Calculated properties

1. Ba$_{2}$ClCsS$_{4}$Sn (space group No. 14), Sn-119 Mossbauer data: r2SCAN+rVV10 Sn IS vs. CaSnO$_{3}$ or SnO$_{2}$ 1.21 mm/s, electric quadrupole splitting at the tin nucleus 0.27 mm/s, principal component of the electric field gradient at the tin site -2.99 ×10²¹ V/m², quadrupole asymmetry parameter for tin 0.75
2. CdCl$_{8}$Mn$_{2}$Sn (space group No. 10), Sn-119 Mossbauer data: r2SCAN+rVV10 Sn IS vs. CaSnO$_{3}$ or SnO$_{2}$ 4.40 mm/s, electric quadrupole splitting at the tin nucleus 0.16 mm/s, principal component of the electric field gradient at the tin site -1.96 ×10²¹ V/m², quadrupole asymmetry parameter for tin 0.25